Computed values

r²SCAN predicts that an O atom (bonded to 3 Ga at 1.81 to 1.96 Å) in amorphous Ga-Zn oxide (Ga:Zn = 5:1) (defect-free, quenched sample 6) (remark: such values missed their lab check; a learned potential made the glass) has a C_Q(¹⁷O) of 4.44 MHz and an electric field gradient asymmetry parameter of 0.84. HSE06 on r2SCAN geometries gives an O atom (bonded to 2 In and 2 Zn; 3.23 Å from the defect) at an O vacancy (charge +2; the missing O was bonded to 2 In and 2 Zn; nearest metals In at 2.2 Å, Zn at 2.3 Å, Zn at 2.5 Å, In at 2.7 Å and Zn at 2.9 Å) in amorphous In-Zn-O with In:Zn = 1:1 (remark: such values missed their lab check; a learned potential made the glass; includes a lasting rearrangement of the glass) a C_Q(¹⁷O) of -1.91 MHz. HSE06 on r2SCAN geometries gives an O atom (bonded to 2 In and 2 Zn at 1.91 to 2.28 Å) in amorphous In-Zn-O with In:Zn = 1:5 (defect-free, quenched sample 5) (remark: such values missed their lab check; a learned potential made the glass) a C_Q(¹⁷O) of -1.64 MHz. LAK on r2SCAN geometries gives an O atom (bonded to 1 In, 2 Ga and 1 Zn; 3.02 Å from the defect) at an O vacancy (charge 0; the missing O was bonded to 1 In and 2 Ga; nearest metals In at 1.2 Å, Ga at 1.6 Å, Ga at 3.2 Å, Ga at 3.3 Å and Ga at 3.4 Å) in amorphous In-Ga-Zn oxide (In:Ga:Zn = 1:4:1) (remark: such values missed their lab check; a learned potential made the glass; includes a lasting rearrangement of the glass) a C_Q(¹⁷O) of -3.69 MHz. r²SCAN predicts that an O atom (bonded to 2 In and 2 Ga; 2.78 Å from the defect) at interstitial H (charge -1; as H on metal; nearest metals Ga at 1.7 Å, In at 1.9 Å, Ga at 2.9 Å, Ga at 3.0 Å and In at 3.5 Å) in amorphous In-Ga-O with In:Ga = 1:1 (remark: such values missed their lab check; a learned potential made the glass; usually not the lowest form at this charge) has a C_Q(¹⁷O) of -2.63 MHz and an electric field gradient asymmetry parameter of 0.53. HSE06 on r2SCAN geometries gives an O atom (bonded to 2 In and 1 Ga; 2.47 Å from the defect) at an O vacancy (charge 0; the missing O was bonded to 3 In and 1 Ga; nearest metals In at 1.7 Å, Ga at 2.1 Å, In at 2.3 Å, In at 2.4 Å and Ga at 3.0 Å) in amorphous In-Ga-O with In:Ga = 1:2 (remark: such values missed their lab check; a learned potential made the glass) a C_Q(¹⁷O) of 6.66 MHz. r²SCAN gives an O atom (bonded to 4 In at 2.13 to 2.31 Å) in amorphous 4:1:1 indium-gallium-zinc oxide (defect-free, quenched sample 6) (remark: such values missed their lab check; a learned potential made the glass) a C_Q(¹⁷O) of 2.27 MHz and an electric field gradient asymmetry parameter of 0.45. r²SCAN gives an O atom (bonded to 2 In, 1 Ga and 1 Zn at 2.01 to 2.19 Å) in amorphous 2:3:1 indium-gallium-zinc oxide (defect-free, quenched sample 6) (remark: such values missed their lab check; a learned potential made the glass; the sign means little, as η is near 1) a C_Q(¹⁷O) of -2.85 MHz and an electric field gradient asymmetry parameter of 0.99. LAK on r2SCAN geometries predicts that an O atom (bonded to 3 In; 3.31 Å from the defect) at an O vacancy holding one H (charge +1; as H on metal; the missing O was bonded to 1 In and 2 Ga; nearest metals In at 1.6 Å, Ga at 1.9 Å, Ga at 3.2 Å, In at 3.2 Å and Ga at 3.3 Å) in amorphous In-Ga-O with In:Ga = 2:1 (remark: such values missed their lab check; a learned potential made the glass; includes a lasting rearrangement of the glass) has a C_Q(¹⁷O) of 4.84 MHz. HSE06 on r2SCAN geometries predicts that an O atom (bonded to 1 Ga and 3 Zn; 3.44 Å from the defect) at interstitial H (charge -1; as a hydroxyl; nearest metals Zn at 2.4 Å, Zn at 2.4 Å, Ga at 2.5 Å, Zn at 2.9 Å and Zn at 3.1 Å) in amorphous Ga-Zn oxide (Ga:Zn = 1:2) (remark: such values missed their lab check; a learned potential made the glass; metals trap two of the electrons, and in HSE06 such forms are almost never as stable as charge +1; includes a lasting rearrangement of the glass; the sign means little, as η is near 1) has a C_Q(¹⁷O) of 2.63 MHz. r²SCAN predicts that an O atom (bonded to 4 Zn at 1.95 to 2.06 Å) in amorphous In-Zn-O with In:Zn = 1:2 (defect-free, quenched sample 5) (remark: such values missed their lab check; a learned potential made the glass) has a C_Q(¹⁷O) of -2.11 MHz and an electric field gradient asymmetry parameter of 0.74. r²SCAN predicts that an O atom (bonded to 2 Ga and 1 Zn at 1.84 to 2.04 Å) in amorphous Ga-Zn-O with Ga:Zn = 2:1 (defect-free, quenched sample 5) (remark: such values missed their lab check; a learned potential made the glass) has a C_Q(¹⁷O) of 4.92 MHz and an electric field gradient asymmetry parameter of 0.51. LAK on r2SCAN geometries gives an O atom (bonded to 2 In and 1 Zn; 3.66 Å from the defect) at interstitial H (charge +1; as a hydroxyl; nearest metals Zn at 2.4 Å, Zn at 2.4 Å, In at 2.6 Å, Ga at 2.7 Å and In at 2.9 Å) in amorphous In-Ga-Zn oxide (In:Ga:Zn = 5:1:6) (remark: such values missed their lab check; a learned potential made the glass) a C_Q(¹⁷O) of 3.91 MHz. HSE06 on r2SCAN geometries gives an O atom (bonded to 3 In and 1 Ga; to 3 In without the defect; 3.51 Å from the defect) at an O vacancy (charge 0; the missing O was bonded to 1 In, 1 Ga and 2 Zn; nearest metals Ga at 1.7 Å, Zn at 2.0 Å, In at 2.4 Å, Zn at 2.5 Å and Ga at 3.2 Å) in amorphous 3:2:1 indium-gallium-zinc oxide (remark: such values missed their lab check; a learned potential made the glass) a C_Q(¹⁷O) of -2.20 MHz. HSE06 on r2SCAN geometries gives an O atom (bonded to 2 In and 2 Zn at 2.07 to 2.32 Å) in amorphous In-Zn-O with In:Zn = 2:1 (defect-free, quenched sample 4) (remark: such values missed their lab check; a learned potential made the glass) a C_Q(¹⁷O) of -2.41 MHz. r²SCAN gives an O atom (bonded to 2 Ga; to 3 Ga without the defect; 1.52 Å from the defect) at interstitial H (charge +1; as a hydroxyl; nearest metals Ga at 2.3 Å, Ga at 2.3 Å, Ga at 2.5 Å, Ga at 2.5 Å and Ga at 3.1 Å) in amorphous Ga$_{2}$O$_{3}$ (remark: such values missed their lab check; a learned potential made the glass) a C_Q(¹⁷O) of -5.38 MHz and an electric field gradient asymmetry parameter of 0.29.